Calculated properties

Q: What does GFN1-xTB (tight binding) give for rhombohedral ordered Sn0.4Si0.2Ge0.4 (space group R3m, No. 160) (+1.2% biaxial strain in the (0001) plane)?
A: The energy relative to the unstrained cell is 2.154 meV/atom and the mean in-plane stress, positive in tension is 0.987 GPa.

Q: What does MACE-MPA-0 (machine-learned potential) give for gamma-MgH2 (space group Pbcn) (-1.6% uniaxial strain along [010])?
A: The energy relative to the unstrained cell is 0.588 meV/atom and the uniaxial stress, positive in tension is -1.186 GPa.

Task: estimate the SG4 result for tetragonal AgZnNbO4 (silver zinc niobium oxide) (space group I-4, No. 82) (+0.75% biaxial strain in the (001) plane).
Answer: energy relative to the unstrained cell 0.106 meV/atom and mean in-plane stress, positive in tension 0.238 GPa

Task: estimate the PBEsol result for tetragonal Ti3Pt4Bi4 intermetallic (space group I-42m, No. 121) (-1% biaxial strain in the (100) plane).
Answer: energy relative to the unstrained cell 1.861 meV/atom and mean in-plane stress, positive in tension -1.264 GPa

Q: What does PBEsol give for rhombohedral CsTmS2 (cesium thulium sulfide) (space group R-3m, No. 166) (+2% biaxial strain in the (0001) plane) (remark: doubtful: the reference from which the result counts may be unsound)?
A: The energy relative to the unstrained cell is -3.488 meV/atom.

Task: estimate the PBEsol result for tetragonal Pb4CdS4Te (space group I4/m, No. 87) (+1% uniaxial strain along [100], other dimensions held).
Answer: energy relative to the unstrained cell 0.746 meV/atom and uniaxial stress, positive in tension 1.007 GPa

Task: estimate the MACE-MPA-0 (machine-learned potential) result for orthorhombic Mn5CuGe2 (manganese copper germanide) (space group Amm2, No. 38) (-3% uniaxial strain along [010], other dimensions held).
Answer: energy relative to the unstrained cell 6.156 meV/atom and uniaxial stress, positive in tension -5.525 GPa

Task: estimate the MEAM (force field) result for tetragonal Fe7Al intermetallic (space group I4/mmm, No. 139) (+2.4% biaxial strain in the (001) plane).
Answer: energy relative to the unstrained cell 9.110 meV/atom and mean in-plane stress, positive in tension 5.105 GPa

Q: What does PBEsol give for tetragonal ordered Cd0.2Zn0.8O (space group I4/mmm, No. 139) (+2% biaxial strain in the (001) plane, other dimensions held)?
A: The energy relative to the unstrained cell is 8.478 meV/atom and the mean in-plane stress, positive in tension is 6.396 GPa.

Task: estimate the r2SCAN result for tetragonal ZrSnS4 (zirconium tin sulfide) (space group P-4m2, No. 115) (-2% uniaxial strain along [001]).
Answer: energy relative to the unstrained cell 1.549 meV/atom and uniaxial stress, positive in tension -1.002 GPa

Q: What does SevenNet-l3i5 (machine-learned potential) give for rhombohedral Cu3AuS2 (copper gold sulfide) (space group R32, No. 155) (+4.5% uniaxial strain along [0001], other dimensions held)?
A: The energy relative to the unstrained cell is 5.821 meV/atom and the uniaxial stress, positive in tension is 1.930 GPa.

Q: What does SCAN+rVV10 give for trigonal ZrSn3Se8 (zirconium tin selenide) (space group P-3m1, No. 164) (+2.25% shear strain between [11-20] and [0001])?
A: The energy relative to the unstrained cell is 0.483 meV/atom and the shear stress is 0.264 GPa.

Task: estimate the LDA result for chalcopyrite AgInSe2 (space group I-42d) (+2.4% uniaxial strain along [001]).
Answer: energy relative to the unstrained cell 1.226 meV/atom and uniaxial stress, positive in tension 0.651 GPa

Task: estimate the MACE-MPA-0 (machine-learned potential) result for orthorhombic BiNbO4 (bismuth niobium oxide) (space group Cmc21, No. 36) (+1.5% biaxial strain in the (001) plane, other dimensions held).
Answer: energy relative to the unstrained cell 4.701 meV/atom and mean in-plane stress, positive in tension 3.369 GPa

Q: What does rev-vdW-DF2 give for orthorhombic S (space group Pnnm, No. 58) (+1.6% biaxial strain in the (010) plane)?
A: The energy relative to the unstrained cell is 0.595 meV/atom and the mean in-plane stress, positive in tension is 0.314 GPa.

Task: estimate the PBEsol result for Sr2Zn2As3 (space group C2/m) (-3.6% biaxial strain in the (001) plane, other dimensions held).
Answer: energy relative to the unstrained cell 29.16 meV/atom and mean in-plane stress, positive in tension -5.748 GPa